crystal & symmetry & system & theory & remark & result \\
\hline
La2Pt3Al4Si2 & Cmmm, no. 65 & (130) facet, terminated by La over Al & r²SCAN & - & workfunction 3.1 eV \\
ordered Mg0.5Zn0.5Se & Cm, no. 8 & H_{i} & HSE & - & (+1/-1) charge transition level above the VBM 1.72 eV; (+1/-1) charge transition level below the CBM 1.28 eV \\
Lu3SnC & Pm-3m, no. 221 & (110) facet, terminated by a half-occupied layer of Lu over LuSnC & r²SCAN & - & shift of the outer Lu atoms toward the vacuum, relative to the slab midplane -0.24 Å \\
Ruddlesden-Popper Ba3Zr2S7 & I4/mmm, no. 139 & (100) facet, terminated by Ba3Zr2S7 over Ba3Zr2S7, from the bulk band edges & HSE & - & IP 5.3 eV \\
fluorite-type NpH2 & - & (110) facet, terminated by a half-occupied layer of NpH2 over NpH2 & r²SCAN & - & direction-averaged surface stress (tensile positive) -0.1 N/m \\
Ni2Ge0.25Fe0.75O4 & Fd-3m, no. 227 & configurationally random alloy & r2SCAN+U & - & average magnitude of the local Ni spin moment (atomic spheres) 1.44 μB; average magnitude of the local Fe spin moment (atomic spheres) 3.72 μB; average magnitude of the local O spin moment (atomic spheres) 0.12 μB \\
Hg2P2O7·2H2O & P-1 & Ag on Hg's site, site 2i at 0.19 0.23 0.02 & r2SCAN with HSE06 band edges & - & number of unpaired electrons in the +1 charge state 0.00; number of unpaired electrons in the 0 charge state 1; number of unpaired electrons in the -1 charge state 0.00 \\
HgZnS2 & Pmn21 & self-trapped electron & r²SCAN & no self-trapped carrier was found & EST 0.00 eV \\
cubic perovskite BaSnO3 & - & (100) facet, terminated by BaO over SnO2 and, on the other side, terminated by SnO2 over BaO & r²SCAN & - & average surface energy 1.21 J m⁻²; energy of occupied surface states above the valence band maximum 0.31 eV; depth of empty surface states below the conduction band minimum 0.70 eV; half the trace of the mean surface stress tensor (tensile positive) 2.2 N/m \\
Sr8PtSi2O14 & C2, no. 5 & (20-1) facet, terminated by O over SiO, from the bulk band edges & r²SCAN & - & IP 5.0 eV \\
Cu2MgSiSe2S2 & Fmm2 & (112) surface, ending in Cu2SeS over MgSiSeS, from the bulk band edges & r²SCAN & - & IP 5.5 eV \\
Ba3InO & Pm-3m, no. 221 & (100) facet, terminated by a half-occupied layer of Ba2O over BaIn & r2SCAN+rVV10 & - & γ_surf 0.7 J m⁻² \\
Na14Mg2Te9 & P-3, no. 147 & Vac_{Te}, crystallographic site 1a located at 0, 0, 0 & HSE & further charges may be stable & (+2/+1) charge transition level above the VBM 1.70 eV; (+2/+1) charge transition level below the CBM 1.33 eV; (+1/0) charge transition level above the VBM 2.24 eV; (+1/0) charge transition level below the CBM 0.79 eV \\
Ca2MnTa2O8 & C2/c, no. 15 & (110) facet, terminated by CaO over O, from the bulk band edges & r2SCAN+U & - & CBM depth below vacuum 0.5 eV \\
BiMgO(AsO4) & P-1 & (010) surface, ending in O over As & r²SCAN & - & calculated band gap at the surface 3.52 eV \\
Ba3CdTa2O9 & P-3m1, no. 164 & H_{i}, growth conditions most conducive to defect formation & r2SCAN with HSE06 band edges & - & charge-state +1 formation energy (EF at the VB maximum) -1.72 eV; charge-state -1 formation energy (EF at the VB maximum) 6.21 eV \\